DFT results

Within PBEsol, Sr₂SnIrO₆ (C2/m, monoclinic) is found to have a density of states within about 0.2 eV of the Fermi level of 0.551 states/eV per atom, a spin polarisation near the Fermi level of -46.44 %, a shear modulus (Hill average) of 42.16 GPa, a Young's modulus (Hill average) of 116.5 GPa, a largest spin moment on one atom of 0.408 μB and a Poisson's ratio (Hill average) of 0.382.
Nb₄Cu₃ (I4/mmm, tetragonal) was studied in SOGGA, where its theoretical band gap equals 0.00 eV.
HgZn₃S₂Se₂ (R3m, rhombohedral) ((0001) in-plane biaxial strain of -1%) was studied in r2SCAN, where its volume equals 22.3 Å³/atom.
Within r2SCAN, C₃Si₃N₈ (P-6, hexagonal) is found to have an elastic constant C33 of 601.1 GPa, an elastic constant C44 of 141.9 GPa, a Poisson's ratio (Hill average) of 0.245, a Vickers hardness (empirical estimate) of 26.70 GPa, a longitudinal speed of sound in a polycrystal of 12.48 km/s and a transverse speed of sound in a polycrystal of 7.251 km/s.
Within HSE06, CuV₂O₆ (P-1, triclinic) (-2% [001] uniaxial strain) (remark: doubtful) is found to have a mean electron mass of 2.35 m_e.
Within r2SCAN, Ca₃V₂O₇ (I4/mmm, tetragonal) is found to have an energy of formation of -3.03 eV/atom.
Within CAM-B3LYP, BeZn₄S₃Se₂ (R3m, rhombohedral) is found to have a theoretical smallest direct gap of 5.412 eV.
Within r2SCAN, CoNi (R-3m, rhombohedral) (pressure: 9 GPa) is found to have a net moment of 1.23 μB/atom. Experimentally, Co0.5Ni0.5 (alloy, Fm-3m) at ambient pressure has a saturation moment per atom of 1.14 μB.
Within PBEsol, HfPd₂In (P4/mmm, tetragonal) is found to have an energy of formation of -0.65 eV/atom.
Pd8TeSe (C2) (-1% biaxial strain in the (001) plane) was studied in r2SCAN, where its volume equals 16.1 Å³/atom.
Within PBEsol, BaZnSi (P6₃/mmc, hexagonal) is found to have an energy of formation of -0.40 eV/atom.
Within HSE06, MoRhCoCu (F-43m, cubic) (remark: not the ground state) is found to have a density of states within about 0.2 eV of the Fermi level of 0.570 states/eV per atom, a spin polarisation near the Fermi level of 71.55 % and a largest spin moment on one atom of 1.767 μB.
Within r2SCAN, LaGa₂ (P6/mmm, hexagonal) ((11-20) in-plane biaxial strain of -2.4%) (remark: without LO-TO splitting) is found to have a top optical phonon of 261 cm-1.
AgC₅N₆H₃ (P2₁/c, monoclinic) was studied in LDA, where its theoretical band gap equals 1.27 eV.
Within EAM (force field), FePt₃Ni₁₂ (P4/mmm, tetragonal) (pressure: 6 GPa) is found to have a volume of 11.0 Å³/atom.
TiCo₂Al₅ (I4/mmm, tetragonal) was studied in HSE06 (remark: without LO-TO splitting), where its top optical phonon equals 397 cm-1.